Zn8Se3STe4 [No. 119] by GGA-PBEsol -> conduction-band effective mass 0.10 mₑ
Zn2Mg2SeTe3 [No. 6] by PBE+D3(BJ) -> conduction-band effective mass 0.12 mₑ